According to transition-state theory on optB88-vdW//r²SCAN+rVV10, bis(ethylcyclopentadienyl)ruthenium adsorbed on a full inhibitor layer of pyridine (bound by pyridine → pyridine*; 2.5 per nm²) on bare Ru(0001) (1.57 nm² cell) (remark: not checked against measurements; with estimated vibrations) has an Arrhenius desorption activation energy of the intact molecule at 250 °C of 0.95 eV, a decadic logarithm of the molecular desorption rate constant in s⁻¹ at 150 °C of 6.9, a decadic logarithm of the molecular desorption rate constant in s⁻¹ at 250 °C of 9.1 and a decadic logarithm of the molecular desorption rate constant in s⁻¹ at 350 °C of 10.5.
According to transition-state theory on rev-vdW-DF2//r²SCAN+rVV10, HfCl4 adsorbed on a full inhibitor layer of acetic acid (bound by AcOH + OH* → C2H3O2* + H2O; 3.4 per nm²) on amorphous SiO<sub>2</sub> surface with an OH density of 4.1 nm⁻² (1.45 nm² cell) (remark: not checked against measurements; one patch of a glass that a learned potential made; the slab has a lower form; with estimated vibrations) has an Arrhenius desorption activation energy of the intact molecule at 250 °C of 1.11 eV, a decadic logarithm of the molecular desorption rate constant in s⁻¹ at 150 °C of 4.5, a decadic logarithm of the molecular desorption rate constant in s⁻¹ at 250 °C of 7.1 and a decadic logarithm of the molecular desorption rate constant in s⁻¹ at 350 °C of 8.8.
According to transition-state theory on ωB97M-V//r²SCAN+rVV10, bis(tert-butylimido)bis(dimethylamido)molybdenum adsorbed on β-Si<sub>3</sub>N<sub>4</sub>(0001) with 6.0 OH/nm² and 6.0 NH/nm² (1.50 nm² cell) (remark: not checked against measurements; the slab has a lower form) has an Arrhenius desorption activation energy of the intact molecule at 250 °C of 1.04 eV, a decadic logarithm of the molecular desorption rate constant in s⁻¹ at 150 °C of 8.0, a decadic logarithm of the molecular desorption rate constant in s⁻¹ at 250 °C of 10.3, a decadic logarithm of the molecular desorption rate constant in s⁻¹ at 350 °C of 11.9 and a decadic logarithm of the molecular desorption rate constant in s⁻¹ at 450 °C of 13.1.
According to transition-state theory on optB88-vdW//r²SCAN+rVV10, WOCl4 adsorbed on amorphous Al<sub>2</sub>O<sub>3</sub> surface with an OH density of 7.2 nm⁻² (1.11 nm² cell) (remark: not checked against measurements; includes a surface proton's move; one patch of a glass that a learned potential made; the slab has a lower form) has an Arrhenius desorption activation energy of the intact molecule at 250 °C of 1.54 eV, a decadic logarithm of the molecular desorption rate constant in s⁻¹ at 150 °C of -0.3, a decadic logarithm of the molecular desorption rate constant in s⁻¹ at 250 °C of 3.2, a decadic logarithm of the molecular desorption rate constant in s⁻¹ at 350 °C of 5.6 and a decadic logarithm of the molecular desorption rate constant in s⁻¹ at 450 °C of 7.3.
At the transition-state theory on optB88-vdW//r²SCAN+rVV10 level, acetic acid adsorbed on bare Cu(111) (0.88 nm² cell) (remark: not checked against measurements) shows an Arrhenius desorption activation energy of the intact molecule at 250 °C of 0.44 eV, a decadic logarithm of the molecular desorption rate constant in s⁻¹ at 150 °C of 10.8, a decadic logarithm of the molecular desorption rate constant in s⁻¹ at 250 °C of 11.8, a decadic logarithm of the molecular desorption rate constant in s⁻¹ at 350 °C of 12.5 and a decadic logarithm of the molecular desorption rate constant in s⁻¹ at 450 °C of 12.9.
At the transition-state theory on optB88-vdW//r²SCAN+rVV10 level, tetrakis(dimethylamido)molybdenum adsorbed on a full inhibitor layer of acetylacetone (enol) (bound by Hacac → C5H7O2* + ½ H2; 2.7 per nm²), less one molecule per cell, on bare W(110) (1.48 nm² cell) (remark: not checked against measurements; it binds more strongly between the inhibitors; its electronic state is in doubt; rates may be too high at low temperature; with estimated vibrations) shows an Arrhenius desorption activation energy of the intact molecule at 250 °C of 1.15 eV, a decadic logarithm of the molecular desorption rate constant in s⁻¹ at 150 °C of 4.9, a decadic logarithm of the molecular desorption rate constant in s⁻¹ at 250 °C of 7.6 and a decadic logarithm of the molecular desorption rate constant in s⁻¹ at 350 °C of 9.3.
At the transition-state theory on HSE06-D3(BJ)//r²SCAN+rVV10 level, Ge2H6 adsorbed on amorphous Si2N2O with 1.7 NH2, 3.4 OH and 3.4 NH per nm² (1.18 nm² cell) (remark: not checked against measurements; one patch of a glass that a learned potential made; the slab has a lower form) shows an Arrhenius desorption activation energy of the intact molecule at 250 °C of 0.49 eV, a decadic logarithm of the molecular desorption rate constant in s⁻¹ at 150 °C of 10.0, a decadic logarithm of the molecular desorption rate constant in s⁻¹ at 250 °C of 11.2, a decadic logarithm of the molecular desorption rate constant in s⁻¹ at 350 °C of 11.9 and a decadic logarithm of the molecular desorption rate constant in s⁻¹ at 450 °C of 12.4.
At the transition-state theory on r²SCAN+rVV10 level, MoO2Cl2 adsorbed on a full inhibitor layer of aniline (bound by aniline + OH* → C6H6N* + H2O; 4.3 per nm²), less one molecule per cell, on amorphous InGaZnO<sub>4</sub> surface with an OH density of 6.9 nm⁻² (1.16 nm² cell) (remark: not checked against measurements; one patch of a glass that a learned potential made; the slab has a lower form; with estimated vibrations) shows an Arrhenius desorption activation energy of the intact molecule at 400 °C of 0.97 eV, a log10 A (s⁻¹), molecular desorption, 400 °C of 17.0, a decadic logarithm of the molecular desorption rate constant in s⁻¹ at 250 °C of 7.6, a decadic logarithm of the molecular desorption rate constant in s⁻¹ at 400 °C of 9.7 and a decadic logarithm of the molecular desorption rate constant in s⁻¹ at 550 °C of 11.0.
At the transition-state theory on rev-vdW-DF2//r²SCAN+rVV10 level, HfCl4 adsorbed on a full inhibitor layer of 3-hexyne (bound by hexyne + H* → C6H11*; 2.5 per nm²), less one molecule per cell, on amorphous HfO<sub>2</sub> surface with an OH density of 6.7 nm⁻² (1.19 nm² cell) (remark: not checked against measurements; one patch of a glass that a learned potential made; with estimated vibrations) shows an Arrhenius desorption activation energy of the intact molecule at 250 °C of 1.45 eV, a decadic logarithm of the molecular desorption rate constant in s⁻¹ at 150 °C of 0.5, a decadic logarithm of the molecular desorption rate constant in s⁻¹ at 250 °C of 3.8 and a decadic logarithm of the molecular desorption rate constant in s⁻¹ at 350 °C of 6.0.
According to transition-state theory on optB88-vdW//r²SCAN+rVV10, H2O adsorbed on a full inhibitor layer of ethanol (bound by EtOH → C2H5O* + ½ H2; 6.7 per nm²) on bare TiN(100) (1.78 nm² cell) (remark: r2SCAN+rVV10 missed its lab check on layers' densities and losses; the reference surface relaxed to a lower form) has an Arrhenius desorption activation energy of the intact molecule at 250 °C of 0.84 eV, a decadic logarithm of the molecular desorption rate constant in s⁻¹ at 150 °C of 7.1, a decadic logarithm of the molecular desorption rate constant in s⁻¹ at 250 °C of 9.0, a decadic logarithm of the molecular desorption rate constant in s⁻¹ at 350 °C of 10.3 and a decadic logarithm of the molecular desorption rate constant in s⁻¹ at 450 °C of 11.2.
At the transition-state theory on rev-vdW-DF2//r²SCAN+rVV10 level, tricarbonyl(2,3-dimethylbutadiene)ruthenium adsorbed on native oxide of tungsten, modeled as amorphous WO<sub>3</sub> with 4.1 OH per nm² (1.46 nm² cell) (remark: not checked against measurements; one patch of a glass that a learned potential made) shows an Arrhenius desorption activation energy of the intact molecule at 250 °C of 0.59 eV, a decadic logarithm of the molecular desorption rate constant in s⁻¹ at 150 °C of 11.2 and a decadic logarithm of the molecular desorption rate constant in s⁻¹ at 250 °C of 12.6.
According to transition-state theory on rev-vdW-DF2//r²SCAN+rVV10, HfCl4 adsorbed on a full inhibitor layer of ethanol (bound by EtOH + OH* → C2H5O* + H2O; 4.5 per nm²), less one molecule per cell, on hydroxylated m-ZrO<sub>2</sub>(-111) surface (4.5 bridging OH/nm²) (1.33 nm² cell) (remark: not checked against measurements; with estimated vibrations) has an Arrhenius desorption activation energy of the intact molecule at 250 °C of 2.24 eV, a decadic logarithm of the molecular desorption rate constant in s⁻¹ at 150 °C of -9.4, a decadic logarithm of the molecular desorption rate constant in s⁻¹ at 250 °C of -4.3 and a decadic logarithm of the molecular desorption rate constant in s⁻¹ at 350 °C of -0.9.
At the transition-state theory on r²SCAN+rVV10 level, MoO2Cl2 adsorbed on a full inhibitor layer of ethanol (bound by EtOH + OH* → C2H5O* + H2O; 4.1 per nm²) on amorphous TiO<sub>2</sub> surface with an OH density of 4.1 nm⁻² (1.46 nm² cell) (remark: not checked against measurements; one patch of a glass that a learned potential made; with estimated vibrations) shows an Arrhenius desorption activation energy of the intact molecule at 400 °C of 1.08 eV, a log10 A (s⁻¹), molecular desorption, 400 °C of 17.9, a decadic logarithm of the molecular desorption rate constant in s⁻¹ at 250 °C of 7.4, a decadic logarithm of the molecular desorption rate constant in s⁻¹ at 400 °C of 9.8 and a decadic logarithm of the molecular desorption rate constant in s⁻¹ at 550 °C of 11.2.
According to transition-state theory on rev-vdW-DF2//r²SCAN+rVV10, MoO2Cl2 adsorbed on a full inhibitor layer of methoxytrimethylsilane (bound by SiMe3(OMe) → SiC4H11O* + ½ H2; 2.6 per nm²) on bare Mo(110) (1.54 nm² cell) (remark: not checked against measurements; with estimated vibrations) has an Arrhenius desorption activation energy of the intact molecule at 400 °C of 3.97 eV, a decadic logarithm of the molecular desorption rate constant in s⁻¹ at 250 °C of -20.2, a decadic logarithm of the molecular desorption rate constant in s⁻¹ at 400 °C of -11.6 and a decadic logarithm of the molecular desorption rate constant in s⁻¹ at 550 °C of -6.2.